Calculated properties

DFT-LDA gives Sr2AuSb (P4/mmm) a longitudinal wave speed cL in a polycrystal of 3.481 km s⁻¹, a shear sound speed (polycrystalline) of 1.925 km s⁻¹ and a ΘD (elastic) of 210.1 K. GGA-PBEsol predicts that monoclinic Nb3Si8Ti (#8) has a longitudinal wave speed cL in a polycrystal of 7.349 km s⁻¹, a shear sound speed (polycrystalline) of 4.202 km s⁻¹ and a ΘD (elastic) of 569.4 K. GGA-PBEsol predicts that cubic S2Ti has a longitudinal wave speed cL in a polycrystal of 5.318 km s⁻¹, a shear sound speed (polycrystalline) of 3.060 km s⁻¹ and a ΘD (elastic) of 382.6 K. As measured, S2Ti (P-3m1) has a Debye temperature of 234 K (calorimetric, from T^3 term, counting one atom per mole, low-temperature heat capacity). HSE06 hybrid DFT gives orthorhombic Ag4CuRh (#47) a longitudinal wave speed cL in a polycrystal of 3.825 km s⁻¹, a shear sound speed (polycrystalline) of 1.774 km s⁻¹ and a ΘD (elastic) of 235.2 K. PET-OMat-S (machine-learned potential) gives TiRhP (F-43m) a longitudinal wave speed cL in a polycrystal of 6.145 km s⁻¹, a shear sound speed (polycrystalline) of 2.893 km s⁻¹ and a ΘD (elastic) of 385.6 K. GGA-PBEsol predicts that Ba4MgZn3Al2 (Cm) has a longitudinal wave speed cL in a polycrystal of 3.269 km s⁻¹, a shear sound speed (polycrystalline) of 1.818 km s⁻¹ and a ΘD (elastic) of 194.8 K. PET-OMAD-S (machine-learned potential) predicts that cubic BiRhS (#198) has a longitudinal wave speed cL in a polycrystal of 4.570 km s⁻¹, a shear sound speed (polycrystalline) of 2.496 km s⁻¹ and a ΘD (elastic) of 310.3 K. GGA-PBEsol gives fluorite CaF2 a longitudinal wave speed cL in a polycrystal of 6.657 km s⁻¹, a shear sound speed (polycrystalline) of 3.603 km s⁻¹ and a ΘD (elastic) of 505.0 K. When it is measured, the longitudinal speed of sound is 6.68 km/s (fluorite, isotropic polycrystalline average), the transverse speed of sound is 3.64 km/s (isotropic average) and the Debye temperature is 479 K (fluorite, calorimetric). GGA-PBEsol predicts that hexagonal AgCu3Ti2 (#187) has a longitudinal wave speed cL in a polycrystal of 5.309 km s⁻¹, a shear sound speed (polycrystalline) of 2.698 km s⁻¹ and a ΘD (elastic) of 376.2 K. GGA-PBEsol predicts that monoclinic Al6Cu3HfSc2 (#12) has a longitudinal wave speed cL in a polycrystal of 6.132 km s⁻¹, a shear sound speed (polycrystalline) of 3.673 km s⁻¹ and a ΘD (elastic) of 482.3 K. GGA-PBEsol predicts that rhombohedral As2Be3H3SbSr3 (#146) has a longitudinal wave speed cL in a polycrystal of 5.137 km s⁻¹, a shear sound speed (polycrystalline) of 3.208 km s⁻¹ and a ΘD (elastic) of 412.1 K. AM05 gives Rb2CuAuC4 (Pmmm) a longitudinal wave speed cL in a polycrystal of 3.585 km s⁻¹, a shear sound speed (polycrystalline) of 1.927 km s⁻¹ and a ΘD (elastic) of 214.3 K. PET-OMat-S+D3(BJ) (machine-learned potential) gives orthorhombic Al2AsGaIn2P4 (#44) a longitudinal wave speed cL in a polycrystal of 5.549 km s⁻¹, a shear sound speed (polycrystalline) of 3.082 km s⁻¹ and a ΘD (elastic) of 361.3 K. GGA-PBEsol predicts that Ta8Al2SiGe (P422) has a longitudinal wave speed cL in a polycrystal of 5.210 km s⁻¹, a shear sound speed (polycrystalline) of 2.989 km s⁻¹ and a ΘD (elastic) of 388.7 K. PET-OMAD-S (machine-learned potential) predicts that cubic N4NbTi3 (#221) has a longitudinal wave speed cL in a polycrystal of 8.809 km s⁻¹, a shear sound speed (polycrystalline) of 5.053 km s⁻¹ and a ΘD (elastic) of 785.9 K. GGA-PBEsol predicts that tetragonal MnNbPt2 (#123) has a longitudinal wave speed cL in a polycrystal of 5.301 km s⁻¹, a shear sound speed (polycrystalline) of 3.016 km s⁻¹ and a ΘD (elastic) of 408.2 K. r2SCAN meta-GGA predicts that Gd2MnCo2 (Immm) (remark: not the ground state) has a longitudinal wave speed cL in a polycrystal of 3.358 km s⁻¹, a shear sound speed (polycrystalline) of 1.447 km s⁻¹ and a ΘD (elastic) of 182.9 K. GGA-PBEsol predicts that PtCd2 (Cmcm) has a longitudinal wave speed cL in a polycrystal of 3.613 km s⁻¹, a shear sound speed (polycrystalline) of 1.599 km s⁻¹ and a ΘD (elastic) of 206.6 K. PET-OMat-S (machine-learned potential) predicts that cubic RuTi2W (#225) has a longitudinal wave speed cL in a polycrystal of 5.013 km s⁻¹, a shear sound speed (polycrystalline) of 2.247 km s⁻¹ and a ΘD (elastic) of 304.0 K. PET-OMat-S (machine-learned potential) predicts that cubic AlIrMgZr (#216) has a longitudinal wave speed cL in a polycrystal of 5.130 km s⁻¹, a shear sound speed (polycrystalline) of 2.683 km s⁻¹ and a ΘD (elastic) of 349.1 K. GGA-PBEsol gives tetragonal BrClF2RbSc (#139) a longitudinal wave speed cL in a polycrystal of 4.632 km s⁻¹, a shear sound speed (polycrystalline) of 2.534 km s⁻¹ and a ΘD (elastic) of 292.4 K. HSE06 hybrid DFT predicts that Ba4FeCoO6 (C2/m) has a longitudinal wave speed cL in a polycrystal of 4.846 km s⁻¹, a shear sound speed (polycrystalline) of 2.582 km s⁻¹ and a ΘD (elastic) of 333.8 K. HSE06 hybrid DFT predicts that orthorhombic AlAs2B3P2 (#35) has a longitudinal wave speed cL in a polycrystal of 8.303 km s⁻¹, a shear sound speed (polycrystalline) of 5.134 km s⁻¹ and a ΘD (elastic) of 687.3 K. GGA-PBEsol predicts that Ba3SrNi4Si4 (I4mm) has a longitudinal wave speed cL in a polycrystal of 3.115 km s⁻¹, a shear sound speed (polycrystalline) of 1.833 km s⁻¹ and a ΘD (elastic) of 207.2 K.